DFT results

Task: estimate the GGA-PBEsol result for Pb4MgS5 (I4).
Answer: frequency of the lowest Γ-point optical mode (negative values denote imaginary frequencies) 47.21 cm⁻¹

Q: What does PET-MAD-S 1.6 (machine-learned potential) give for In$_{2}$TaTi$_{3}$C$_{2}$ (P3m1, #156)?
A: The frequency of the lowest Γ-point optical mode (negative values denote imaginary frequencies) is 46.78 cm⁻¹.

Q: What does PET-OMat-S (machine-learned potential) give for Mo$_{2}$Ta$_{5}$ (R$\bar{3}$m, #166)?
A: The frequency of the lowest Γ-point optical mode (negative values denote imaginary frequencies) is 106.2 cm⁻¹.

Task: estimate the MACE-MPA-0 (machine-learned potential) result for Al$_{3}$Cu$_{2}$Ir (P$\bar{3}$m1, #164).
Answer: frequency of the lowest Γ-point optical mode (negative values denote imaginary frequencies) 85.15 cm⁻¹

Q: What does PET-MAD-S 1.6 (machine-learned potential) give for W$_{2}$Ba$_{3}$N$_{6}$ (I4/mmm, #139)?
A: The frequency of the lowest Γ-point optical mode (negative values denote imaginary frequencies) is -198.2 cm⁻¹.

Q: What does SevenNet-l3i5 (machine-learned potential) give for Pt$_{8}$Co$_{3}$ (C2/m, #12)?
A: The frequency of the lowest Γ-point optical mode (negative values denote imaginary frequencies) is 59.71 cm⁻¹.

Q: What does GGA-PBEsol give for InAl2As3 (Imm2) (+2% uniaxial strain along [001])?
A: The frequency of the lowest Γ-point optical mode (negative values denote imaginary frequencies) is 64.93 cm⁻¹.

Q: What does GGA-PBEsol give for Al$_{2}$Co$_{3}$Cu (P4/mmm, #123)?
A: The frequency of the lowest Γ-point optical mode (negative values denote imaginary frequencies) is 161.0 cm⁻¹.

Q: What does SevenNet-0 (machine-learned potential) give for CuPt$_{12}$Ti$_{3}$ (P4/mmm, #123)?
A: The frequency of the lowest Γ-point optical mode (negative values denote imaginary frequencies) is 35.03 cm⁻¹.

Q: What does GGA-PBEsol give for GaAl$_{2}$PAs$_{2}$ (Imm2, #44) (+4.5% shear strain between [100] and [001])?
A: The frequency of the lowest Γ-point optical mode (negative values denote imaginary frequencies) is 90.09 cm⁻¹, the average ε$_{∞}$ is 10.17 and the mean long-wavelength refractive index is 3.189.

Task: estimate the SevenNet-l3i5 (machine-learned potential) result for Sr6IrO (P-31m).
Answer: frequency of the lowest Γ-point optical mode (negative values denote imaginary frequencies) 32.65 cm⁻¹

Q: What does MACE-MPA-0 (machine-learned potential) give for CdPb$_{4}$S$_{4}$Te (I4/m, #87)?
A: The frequency of the lowest Γ-point optical mode (negative values denote imaginary frequencies) is -41.33 cm⁻¹.